amorphous-phase InGaZnO4, O atom (bonded to 1 In, 1 Ga and 2 Zn; 3.00 Å from the defect) at an O vacancy holding one H (charge -1; as H on metal; the missing O was bonded to 2 Ga and 1 Zn; nearest metals Ga at 1.9 Å, Zn at 2.5 Å, Ga at 2.9 Å, Ga at 3.1 Å and In at 3.6 Å) by LAK on r2SCAN geometries (remark: such values missed their lab check; a learned potential made the glass; metals trap two of the electrons, and in HSE06 such forms are almost never as stable as charge +1; includes a lasting rearrangement of the glass) → quadrupole coupling C_Q of ¹⁷O 2.20 MHz